DFT results

compound & symmetry & theory & result \\
\hline
SrGe2S5 & Fdd2 & DFT (r2SCAN) & D$_{calc}$ 3.43 g/cm3; cohesive energy of the solid 3.90 eV per atom \\
CoTcO$_3$ & #148 & DFT (r2SCAN) & largest atomic magnetic moment 2.44 Bohr magnetons; net magnetization 0.00 T; min(E$_{non}$-FM) − E$_{FM}$ -196 meV per magnetic atom \\